Computed values

Si, manganese substitutional (MnSi), charge 0, spin 3/2, about C3v symmetry, nucleus: Si with 4 Si at 2.33 to 2.36 Å, 3.96 Å from the atom with the most spin, mean of 3 alike by DFT-HSE06 (remark: may be spin-contaminated; the isotropic part lacks core polarization) -> ²⁹Si isotropic hf coupling (A_xx + A_yy + A_zz)/3 -7.38 MHz, A_dip(²⁹Si) (A∥ = A_iso + 2A_dip) -0.89 MHz